{"compound": "NaAgZn4Sc2O8", "space_group": "P63/mmc", "method": "HSE06", "computed band gap [eV]": 2.60}
{"compound": "Th3Bi2La5SbO8Te", "space_group": "P4mm", "method": "HSE06", "computed band gap [eV]": 0.37}
{"compound": "GaSbO4 (gallium antimonate)", "space_group": "P21/c", "method": "HSE06", "computed band gap [eV]": 3.10}
{"compound": "Hg2CdZnSeS3", "space_group": "Cm", "method": "HSE06", "computed band gap [eV]": 1.21}